Calculated properties

Q: What does hybrid DFT (HSE06) give for ZrTaO4 in P2_1/c, No. 14?
A: The magnetic moment is 0.00 μB/atom.